First-principles data

[r2SCANh+SOC] In2SnI4 (C2/m), at 1 GPa: volume = 38.1 Å³ per atom
[HSE06] Pd5Cu (P4/mmm): volume = 14.5 Å³ per atom
[HSE06] ScPtAgIn (F-43m): volume = 18.3 Å³ per atom
[r2SCAN+D3(BJ)-ATM] rhombohedral BiAlO3: volume = 11.0 Å³ per atom